| formula | space group | case | functional | remark | fraction of the ballistic conductance carried by surface states (more than 75% of their weight within 5 Å of the surface) [%] |
|---|---|---|---|---|---|
| Al₃Ir | P6₃/mmc | freestanding (0001) thin film (t = 3.1 nm), thickness 24 atomic layers, aluminum outermost on each face, cut 1.32 Å above the subsurface Al/Ir layer, 300 K, current flow in the [112̄0] direction, resolved by atomic-sphere projection | r2SCAN | magnetic here, unlike the bulk, perhaps spuriously | 12 |